First-principles data

Crystal, Symmetry, Case, lab value, Functional, Remark, Result
GaAlPSb, R3m, "C_P center, 1 out of 7", -, LDA, doubtful: it includes the strain energy of another functional's geometry, ΔE_sub 2.46 eV
PbSi2C3, P6_3mc, "V_Pb× center, supercell of 36 atoms", -, r²SCAN, "doubtful: the moment doesn't fit the electron count, so bands are partly filled on this k-mesh", total spin magnetic moment of the cell 1.12 Bohr magnetons; largest atomic spin magnetic moment 0.391 Bohr magnetons
Mg3Zn2CdO6(10-10), P31m, 5.0 Å slab, -, r²SCAN, -, surface energy per unit area 1.32 J/m^2
Hf2Te3Se, P3m1, -, -, LDA, doubtful: it includes the strain energy of another functional's geometry, ΔE_mix vs. P-3m1 HfSe2 and P-3m1 HfTe2 6.349 meV atom⁻¹
Mg2CdPI2Cl, P4/mmm, "V_Cl× center, 28-atom supercell, referenced to the pure elements", -, MACE-MPA-0 (machine-learned potential), -, E_form 2.65 eV
LuGaAl2O6, R3, -, -, GGA-PBE, -, a-axis length 5.065 Å; unit-cell edge length c 13.78 Å
InAlPAs, P3m1, "V_As× center (site 3 of 3), supercell of 36 atoms", -, LDA, doubtful, total spin magnetic moment of the cell 0.333 Bohr magnetons; largest atomic spin magnetic moment 0.084 Bohr magnetons
HfSc3N4, Pm-3m, -, -, GGA-PBE, -, formation enthalpy -1.91 eV per atom
NaCl-type CsI, -, "V_I× center, supercell of 32 atoms", undoped CsI (Pm-3m): band gap = 6.4 eV (host lattice of activated phosphor), PBEsol+D3(BJ), -, calculated widest band gap in the vicinity of the Fermi level 3.329 eV; calculated highest occupied to lowest unoccupied eigenvalue gap 0.047 eV
Ni2GeSi, Pmm2, "(110) surface, 6.8 Å film", -, GGA-PBE, -, N(E) within ~0.2 eV of EF 0.348 states/eV per atom
MgCdS2, R-3m, "neutral Mg-on-Cd antisite, 28-atom cell, from the pure elements", -, r²SCAN, -, E_form -1.92 eV
rhombohedral LaOF(0001), R-3m, 13.4 Å slab, -, r²SCAN, -, E_vac − E_VBM 5.79 eV